Calculated properties

[HISS] a regular Si-N bond near the interface of Si3N4 on Si(001), 1.8 Å into the amorphous Si3N4 from interface 1, total charge 0, reaction: among the atoms of Si-N + H2O, a step that breaks Si-N and O-H and forms Si-O and N-H (remark: one path at one site in one model; a more direct path may be much lower; more than one step, with one saddle converged; not checked against measurements): transition-state energy relative to the isolated neutral site and gas-phase H2O = 1.80 eV
[r2SCAN] rutile TiO2, Ti-site Ag (AgTi), charge -3, atom: O with 2 Ti at 1.82 to 1.85 Å and 1 Ag at 2.27 Å, 2.3 Å from the defect: net Bader charge on O in the ground state = -1.08 e, Bader charge difference Δq of O (defective minus pristine crystal) = 0.09 e
[ωB97M-V/C-PCM//B3LYP-D4] cleavage of the Si–N bond by aqueous F⁻ in the Si(OH)3-N(CH3)SiH3 cluster model of SiCN, 3 further explicit waters, etchant at 1 mol/L, associative path (remark: this method missed its lab check): G(reactant complex) − G(separated reactants) at 25 °C = 6.5 kJ mol⁻¹, Gibbs energy of activation Δ‡G for TS1 measured from the isolated reactants (formation of the Si-F bond, 25 °C) = 41.0 kJ mol⁻¹, relative free energy ΔG of the adduct IM1 at 25 °C (separated reactants taken as zero) = 27.7 kJ mol⁻¹, Gibbs free energy change from the isolated reactants to the second transition state (hydrogen transfer) at 25 °C = 56.6 kJ mol⁻¹, ΔG of the second intermediate vs. separated reactants (adduct, 25 °C) = 46.6 kJ mol⁻¹, free energy of the third activated complex (H transfer) relative to the sum of the individual reactant free energies at 25 °C = 52.4 kJ mol⁻¹
[binary-encounter-Bethe (BEB) theory on G0W0 levels//ωB97X-D3(BJ)] gaseous InMe(O2CH), name: (formato)(methyl)indium (remark: not checked against measurements): energy of the electron-impact ionisation cross-section maximum = 83 eV
[B3LYP-D4/C-PCM] fourth transition state in the aqueous oxidation of the Ge-Sn bond of GeF3-SnH3 (a cluster model of GeSn) by H2O2, 3 further explicit waters, etchant at 1 mol/L, multistep oxidation; at this point: Ge-O forms and O-O breaks: Ge–Sn distance to the leaving group = 4.599 Å, magnitude of the imaginary wavenumber = 474 cm^-1, forming Ge–O bond distance = 2.289 Å, entering group–reaction centre–leaving group angle = 33 °
[DD-r2SCAN] GaSb, interstitial H neighboring Sb-site Si (H_i–Si_Sb), in its lowest form at each charge (remark: not checked against measurements): relaxation volume in charge state 0 = -2.5 Å3, dE_f/dε for biaxial strain in the (001) plane, tension positive, q = 0 = 10 meV/%, rate of change of the formation energy with uniaxial-stress tensile strain along [110], q = 0, lowest value over orientations = -5 meV/%, strain derivative of the defect formation energy for uniaxial stress along [110] (tensile strain positive), charge state 0, maximum over defect orientations = 14 meV/%
[G0W0@ωB97X-D3(BJ)//ωB97X-D3(BJ)] gaseous FeCp(OH), name: (cyclopentadienyl)(hydroxo)iron (remark: not checked against measurements): binding energy of occupied level 25, counted from the highest, with levels of like energy grouped = 29.2 eV
[rev-vdW-DF2] clean α-Al2O3(1-102) surface, ordered monolayer of the carboxylic acid C11H5F17O2 (R-COOH → RCOO* + H*, R = 1H,1H,2H,2H-perfluorodecyl, H* on a surface anion), 2.74 molecules per nm², 2 per cell: number of gauche defects in the tails = 2 per cell, average number of bonds between adsorbate and surface, Nb = 2 per molecule, mean O_ads–Al_surf bond length = 1.92 Å
[r2SCAN+rVV10] HfO2 (polar orthorhombic, No. 29) doped with La and Nb on 6.25% and 6.25% of the cation sites respectively, (001) film at 0% biaxial strain, one quasi-random Hf28La2Nb2O64 cell, lowest unconstrained path found for polarization reversal in 32 formula units: volume per cation site at the transition state = 33.74 Å3, calculated band gap Eg (at the transition state) = 3.5 eV
[r2SCAN+rVV10//rev-vdW-DF2] SiH3CH3* on CsCl-structured RuSi(110), Ru/Si-terminated, precovered with 13.4 O nm⁻², 0.97 nm² cell (remark: the same calculation in rev-vdW-DF2 missed its lab check on clean surfaces; the surface itself rearranges; the layer rearranges into a lower form than its reference; it may split as it lands; may include a further rebuilding of the surface): adsorption energy (negative values indicate binding) = -0.32 eV
[LAK on r2SCAN geometries] amorphous Ga-Zn oxide (Ga:Zn = 5:1), O atom (bonded to 2 Ga and 1 Zn; 2.70 Å from the defect) at interstitial H (charge +1; as a hydroxyl; nearest metals Ga at 2.3 Å, Ga at 2.8 Å, Ga at 2.9 Å, Zn at 2.9 Å and Ga at 3.1 Å) (remark: such values missed their lab check; a learned potential made the glass): ¹⁷O QCC (C_Q) = 5.37 MHz
[r2SCAN ΔSCF on r2SCAN+rVV10 geometries] hydroxylated m-ZrO2(-111) at a bridging OH coverage of 4.5 nm⁻², C atom (in C6H18N3O3Zr; bonded to 2 H, N and O) of the adsorbed product of the step O-Zr(NMe2)3* + O3 → O-Zr(NMe2)2(NMeCH2-OOOH)* (earlier: Zr(NMe2)4 binds at O-H and loses NMe2 as HNMe2), coverage 0.75 per nm² (remark: not checked against measurements; the product may have lower forms): C 1s XPS binding-energy shift referenced to the 8-atom mean for C bonded to 3 H and N in gaseous Zr[N(CH3)2]4 = 0.89 eV, initial-state part of the C 1s shift (relative to C bonded to 3 H and N in gaseous Zr(NMe2)4, a mean over 8 such atoms) = 2.14 eV, ΔEFS(C 1s) relative to C bonded to 3 H and N in gaseous Zr(NMe2)4, averaged over 8 such atoms = -1.25 eV
[r2SCAN+rVV10] Ge(100)-(2×1), OH + H on every dimer, non-alternating (all OH on the same side of the dimer row), reaction O-H* + MgCp2 → O-Mg(C5H5)* + CpH (first ligand exchange), 1.28 nm² cell: zero-point vibrational contribution to the activation energy out of the adsorbed precursor state = -0.10 eV, zero-point vibrational contribution to the energy of the activated complex, relative to the separated reactants = -0.10 eV, ΔE_ZPE of adsorption, prior to reaction = 0.00 eV, change in zero-point energy from the separated reactants to the separated products = -0.01 eV
[binary-encounter-Bethe (BEB) theory on G0W0 levels//ωB97X-D3(BJ)] gaseous P(vinyl)3, name: trivinylphosphine (remark: not checked against measurements): electron-impact ionization rate constant (Maxwellian EEDF, Te = 2 eV) = 7.5e-16 m³/s, electron-impact ionization rate constant (Maxwellian EEDF, Te = 3 eV) = 5.3e-15 m³/s, electron-impact ionization rate constant (Maxwellian EEDF, Te = 5 eV) = 3.1e-14 m³/s, electron-impact ionization rate constant (Maxwellian EEDF, Te = 10 eV) = 1.5e-13 m³/s
[PBE0-D3(BJ)/SMD//B3LYP-D4] Zr-O cleavage by aqueous HO2⁻ (O-O bond preserved) in a Zr(OH)3-OZr(OH)3 cluster representing ZrO2, 3 further explicit waters, etchant at 1 mol/L, an alternative to the lowest path found, a path on which the metal first binds the new group (remark: this method missed its lab check; the metal has fewer neighbors than in many solids, so may react far more easily than its film; the metal may hold too few waters; ωB97M-V's barriers on metals are below measured ones; forms with a further bridge, which can be much lower, were left out): activation free energy at 25 °C (largest rise from the reactants or any earlier minimum) = 32.8 kJ mol⁻¹
[DD-PBE0] low-density amorphous InGaZnO4 (5.24 g/cm³) with one O atom replaced by Cl, at an O site originally bonded to Ga at 1.86 Å, Ga at 1.90 Å, Zn at 2.03 Å, Zn at 2.27 Å, Fermi level at the conduction band minimum, against ½Cl2 and ½O2 (remark: a learned potential made the glass; not checked against measurements; one site in one model; it settled at another place or with other bonds; includes a lasting rearrangement of the glass): E_form, charge state +1 = 2.10 eV
[PBEsol] Zn diffusion along the Σ13 (31-40)[0001] symmetric tilt grain boundary in hcp Ru (remark: the same calculation in r2SCAN missed its lab check): segregation energy, E_seg, with respect to the most stable bulk site in Ru (negative for attraction) = -0.83 eV
[r2SCAN] amorphous In-Ga-Zn oxide (In:Ga:Zn = 3:2:1), Ga atom (bonded to 4 O at 1.82 to 1.90 Å), defect-free, quenched sample 3 (remark: such values missed their lab check; a learned potential made the glass): nuclear quadrupole coupling constant C_Q of ⁷¹Ga = -20.5 MHz, asymmetry ηQ of the quadrupole coupling tensor = 0.33
[HSE06 ΔSCF on r2SCAN+rVV10 geometries] bare β-Si3N4 (0001) surface, C atom (in C4H9Si; bonded to 3 H and Si) of reacted SiMe4 (split into C4H9Si (on Si) and 3 × H (on N)), coverage 0.67 per nm² (remark: its lab check passed, but had no case like this; the surface is metastable, as it has a lower form; other products may be lower): C 1s binding energy (referenced to the vacuum level of the adsorbate-free surface, calibrated to one measured line) = 289.83 eV
[r2SCAN] amorphous indium gallium zinc oxide with an atomic ratio of In:Ga:Zn = 1:1:4, O atom (bonded to 1 In, 1 Ga and 2 Zn; 3.07 Å from the defect) at an O vacancy (charge +2; the missing O was bonded to 1 Ga and 2 Zn; nearest metals Zn at 2.1 Å, Zn at 2.3 Å, Ga at 2.9 Å, Zn at 3.1 Å and Zn at 3.2 Å) (remark: not checked against measurements; a learned potential made the glass; without the cell's charged background, about 0.2 eV higher per unit of positive charge; with the core hole its sign may differ): ΔEB(O 1s, initial state) with respect to the pristine-film O average = 0.52 eV, initial-state ΔBE(O 1s) vs. the same atom without the defect = 0.12 eV
[r2SCAN] monoclinic Ga2O3, Ga-site Sn neighboring Ga-site Mg (SnGa–MgGa), in its lowest form at each charge (remark: not checked against measurements): relaxation volume in charge state 0 = 8.8 Å3, dE_f/dε for biaxial strain in the (001) plane, tension positive, q = 0 = -140 meV/%, formation energy change per unit tensile strain under [100] uniaxial stress, defect charge 0 = -31 meV/%
[RPBE//rev-vdW-DF2] Ir(hfac)(CO)2 adsorbed on Ir(211) precovered with 2.2 B per nm², 1.82 nm² cell, hfac: hexafluoroacetylacetonate (remark: the same calculation in rev-vdW-DF2 missed its lab check on clean surfaces; an adsorbed state may be short-lived; it binds differently on the clean surface): change in adsorbate binding energy from the clean surface (positive = weakened, negative = strengthened) = 0.02 eV
[r2SCAN molecular dynamics] Si0.5Ge0.5(100)-(2×1), with one H on each dimer atom, then modified (added O: 13.1 per nm²), recoil ejection of OH from the surface, kick along the outward normal to the group OH as a whole, which has 1 O-Si bond to the surface and whose O lies 0.26 Å below the highest atom, 1.22 nm² cell at 0 K, one trajectory after a recoil of 7.268 eV: restoring force on the OH group at t = 6.23 fs = 4.76 eV/Å, restoring force on the OH group at t = 13.83 fs = 3.59 eV/Å, restoring force on the OH group at t = 22.8 fs = 1.88 eV/Å, restoring force on the OH group at t = 34.8 fs = 0.84 eV/Å, restoring force on the OH group at t = 49.8 fs = 0.31 eV/Å, restoring force on the OH group at t = 66.3 fs = 0.21 eV/Å
[PBEsol on rescaled r2SCAN geometries] one additional B atom incorporated in an amorphous Ti42Si8N50 matrix, mean over cells, without zero-point energy (remark: not checked against measurements; a most stable site has a host atom moved to another place, and a lower one may have been missed; the glass itself settled at a site, which makes this unsure; a cell of the glass isn't fully settled; the settled glass's own saddles weren't calculated, which makes the barrier unsure; an unconverged hop may be higher; for H in metallic glasses such barriers are mostly above the measured ones; a learned potential made the glass): activation energy for diffusion Qd = 2.94 eV
[r2SCAN] rhombohedral LaAlO3 [R-3c], O-site N (NO), net spin 1 μB at charge 0 and 0 μB at charge -1 (remark: such values missed their lab check): emission FWHM at 0 K for electron capture in charge state 0 = 0.51 eV
[rev-vdW-DF2] unfunctionalized GaN(10-10), ordered monolayer of the phosphonic acid C6H6F9O3P (R-PO(OH)2 → RPO3H* + H*, R = 1H,1H,2H,2H-perfluorohexyl, H* on a surface anion) (remark: this kind of calculation missed its lab check; at one density or more, protons moved, so the layer isn't quite the equation's product): SAM packing density with the lowest energy per adsorbate (2.03 vs 2.43 vs 3.04) = 2.03 molecules/nm²
[PBEsol on r2SCAN geometries] amorphous HfO2 and amorphous SiO2 between TiN(001) electrodes with 1.7 more O per nm², Ti vacancy (in the electrode's outer plane against the amorphous HfO2; nearest its centre are N at 2.1 Å, N at 2.2 Å and N at 2.2 Å) in a stack (remark: atoms' shifts narrowly missed their lab check; one small model of the interface; the stack has a lower, rebuilt form): initial-state N 1s binding energy shift due to the defect, for a single atom 2.1 Å from the defect centre = -0.54 eV, defect-induced N 1s BE shift without final-state effects (mean of 2 atoms 2.2 Å from the defect center, lower signed value of the 2 site types there) = -0.58 eV, defect-induced initial-state N 1s binding-energy shift for one atom 2.2 Å from the defect center (higher-valued of 2 site types at that distance) = -0.49 eV, initial-state N 1s binding energy shift due to the defect, for a single atom 2.3 Å from the defect centre = -0.50 eV, initial-state O 1s binding energy shift due to the defect, for a single atom 2.7 Å from the defect centre = -0.36 eV, defect-induced initial-state Ti 2p binding-energy shift averaged over 3 atoms 2.8 Å from the defect center = 0.09 eV
[LDA] wurtzite GaN with 25% Cr on the cation sublattice, stress-free, one quasi-random Ga36Cr12N48 cell, uniform polarization reversal through the layered hexagonal structure (remark: not checked against measurements; a structure has almost no gap, so the k-mesh may be too coarse; an electronic state is unsure; a structure wasn't relaxed in its final electronic state): switching barrier Eb = 276.9 meV per formula unit, reaction energy of polarization switching, E_final − E_initial, without dopant rearrangement = 0.9 meV per formula unit
[RPBE//rev-vdW-DF2] cleavage of Al(CH3)ClF* into Al(CH3)F* + Cl* on a D0₂₃ ZrAl3(110) slab terminated by Al (remark: this method puts whole depositions too far uphill): ΔE of reaction with adsorbates at infinite separation = -0.03 eV
[r2SCAN+rVV10] polar Pca21 HfO2 containing 6.25 La atoms per 100 cation sites and 1.56 compensating vacancies per 100 O sites (dopants successively filling adjacent cation sheets normal to [001]), stress-free, Hf30La2O63 cell, single domain, axis 1 the long one and 3 along the polarization as counted from fluorite (remark: not checked against measurements): piezoelectric tensor component e33 = -1.53 C m⁻², piezoelectric tensor component e31 = -1.63 C m⁻², piezoelectric tensor component e32 = -1.57 C m⁻², piezoelectric tensor component e15 = -0.25 C m⁻², piezoelectric tensor component e24 = 0.64 C m⁻²
[r2SCAN on HSE06 geometries] wurtzite AlN [P63mc], Hf on Al's site next to a vacancy of Al, charge 0, spin 1, about Cs symmetry, nucleus: N with 2 Al at 1.81 Å and 1 Hf at 1.95 Å, 3.31 Å from the atom with the most spin: ¹⁴N quadrupole coupling constant e²qQ/h = -1.32 MHz, Voronoi spin population of the atom = 0.060 electrons
[RPBE//r2SCAN+rVV10] F-covered Ag(100) at a coverage of 3.0 F atoms/nm², starting from the clean surface, 1.33 nm² cell (remark: r2SCAN+rVV10 missed its lab check on level shifts): vacuum level relative to the Fermi level = 4.78 eV, ΔΦ relative to the unmodified surface = 0.73 eV